Simulation summary

formula, system, method, remark, result
amorphous In-Ga-Zn oxide (In:Ga:Zn = 1:4:1), "Ga atom (bonded to 4 O; 2.40 Å from the defect) at interstitial H (charge -1; as a hydroxyl; nearest metals Zn at 2.4 Å, Ga at 2.4 Å, Ga at 2.4 Å, Ga at 2.5 Å and Ga at 2.7 Å)", HSE06 on r2SCAN geometries, "such values missed their lab check; a learned potential made the glass; metals trap two of the electrons, and in HSE06 such forms are almost never as stable as charge +1; includes a lasting rearrangement of the glass", quadrupole coupling C_Q of ⁷¹Ga -26.1 MHz
amorphous In-Ga oxide (In:Ga = 1:5), "Ga atom (bonded to 4 O; 3.14 Å from the defect) at an O vacancy (charge +2; the missing O was bonded to 3 Ga; nearest metals Ga at 2.1 Å, Ga at 2.5 Å, Ga at 2.8 Å, Ga at 3.1 Å and Ga at 3.2 Å)", DFT-r2SCAN, such values missed their lab check; a learned potential made the glass, quadrupole coupling C_Q of ⁷¹Ga -24.9 MHz; field-gradient asymmetry η 0.11
amorphous Ga2O3, "Ga atom (bonded to 4 O; 2.65 Å from the defect) at an O vacancy with one H 3.0 Å away (charge -1; as H on metal; the missing O was bonded to 3 Ga; the metals nearest to the vacant site are Ga at 1.0 Å, Ga at 1.8 Å, Ga at 2.5 Å, Ga at 3.0 Å and Ga at 3.2 Å)", HSE06 on r2SCAN geometries, such values missed their lab check; a learned potential made the glass; metals trap two of the electrons; includes a lasting rearrangement of the glass, quadrupole coupling C_Q of ⁷¹Ga 38.7 MHz
a-In–Ga–Zn–O with cation ratio In:Ga:Zn = 2:3:1, "Ga atom (bonded to 5 O; 3.53 Å from the defect) at an O vacancy with one H 2.9 Å away (charge -1; as H on metal; the missing O was bonded to 1 In and 2 Ga; the metals nearest to the vacant site are Ga at 1.4 Å, Ga at 1.6 Å, In at 2.2 Å, Ga at 2.8 Å and Ga at 3.5 Å)", LAK on r2SCAN geometries, "such values missed their lab check; a learned potential made the glass; metals trap two of the electrons, and in HSE06 such forms are almost never as stable as charge +1", quadrupole coupling C_Q of ⁷¹Ga -27.1 MHz
non-crystalline In-Ga oxide of metal composition In:Ga = 1:2, "Ga atom (bonded to 4 O; 2.91 Å from the defect) at an O vacancy (charge 0; the missing O was bonded to 2 In and 1 Ga; nearest metals Ga at 1.4 Å, In at 2.1 Å, In at 2.5 Å, Ga at 2.9 Å and Ga at 3.3 Å)", DFT-r2SCAN, such values missed their lab check; a learned potential made the glass, quadrupole coupling C_Q of ⁷¹Ga -7.9 MHz; field-gradient asymmetry η 0.71
non-crystalline Ga-Zn oxide of metal composition Ga:Zn = 5:1, "Ga atom (bonded to 5 O; to 4 O without the defect; 2.27 Å from the defect) at interstitial H (charge -1; as a hydroxyl; nearest metals Ga at 2.3 Å, Zn at 2.4 Å, Ga at 2.6 Å, Ga at 3.1 Å and Zn at 3.2 Å)", DFT-r2SCAN, such values missed their lab check; a learned potential made the glass; metals trap two of the electrons, quadrupole coupling C_Q of ⁷¹Ga 8.9 MHz; field-gradient asymmetry η 0.30
non-crystalline Ga-Zn oxide of metal composition Ga:Zn = 2:1, "Ga atom (bonded to 4 O at 1.82 to 1.92 Å) (the lower in coupling of 2 such), non-defective cell, melt-quench realization 7", HSE06 on r2SCAN geometries, such values missed their lab check; a learned potential made the glass, quadrupole coupling C_Q of ⁷¹Ga -15.6 MHz
non-crystalline Ga-Zn oxide of metal composition Ga:Zn = 1:1, "Ga atom (bonded to 4 O; 3.91 Å from the defect) at an O vacancy holding one H (charge +1; as H on metal; the missing O was bonded to 2 Ga and 1 Zn; nearest metals Ga at 1.8 Å, Zn at 2.0 Å, Ga at 3.1 Å, Ga at 3.5 Å and Zn at 3.6 Å)", HSE06 on r2SCAN geometries, such values missed their lab check; a learned potential made the glass, quadrupole coupling C_Q of ⁷¹Ga 25.2 MHz